Computed values

the reaction CuCl* + Al* → AlCl* + Cu* on Al-terminated θ-CuAl2(001) precovered with 15.7 Al per nm², 1.46 nm² cell by r²SCAN+rVV10//rev-vdW-DF2 (remark: this method puts whole depositions too far uphill; the surface itself rearranges; an adsorbed state may be short-lived; it may split as it lands) -> reaction energy relative to isolated adsorbed species, without coadsorbate interactions -0.53 eV
the reaction CCH2CH2CCCH2CHC* → CCH2CH2CCCHCHC* + H* on Ru(0001) by optB88-vdW//rev-vdW-DF2 (remark: not checked against measurements) -> reaction energy relative to isolated adsorbed species, without coadsorbate interactions -0.06 eV
Cu<sub>2</sub>O(100) model of the Cu native oxide, with 5.6 bridging OH sites per nm², reaction O-H* + HfCp(OMe)3 → O-Hf(OMe)3* + CpH (HfCp(OMe)3 = (cyclopentadienyl)trimethoxohafnium), 1.43 nm² of surface per supercell by r²SCAN+rVV10 (remark: not checked against measurements) -> ΔE<sub>r</sub> for forming the adsorbed products from the non-interacting reactants -1.26 eV, reaction energy from the separated reactants to the separated products -0.74 eV, desorption energy of the gaseous by-product 0.52 eV
MoO<sub>2</sub>I<sub>2</sub>* → MoO<sub>2</sub>I* + I* on the Si-terminated (10-11) surface of hexagonal MoSi<sub>2</sub> by optB88-vdW//rev-vdW-DF2 (remark: this method puts whole depositions too far uphill; the surface itself rearranges) -> reaction energy relative to isolated adsorbed species, without coadsorbate interactions -0.57 eV